First-principles data

ZB GaAs, complex formed by a S substitutional on As and a Ga-on-As antisite defect, charge 0, spin 1/2, about C1 symmetry, nucleus: As with 4 Ga at 2.45 to 2.49 Å, 3.94 Å from the atom with the most spin by HSE06 (remark: sensitive to the k-mesh; the isotropic part lacks core polarization; in a test radical the isotropic part was over 25% off the all-electron value) -> smallest-magnitude principal value of the ⁷⁵As hyperfine tensor 36.6 MHz, ⁷⁵As hyperfine principal component A2 (ordered by magnitude) 39.4 MHz, largest-magnitude principal value of the ⁷⁵As hyperfine tensor 108 MHz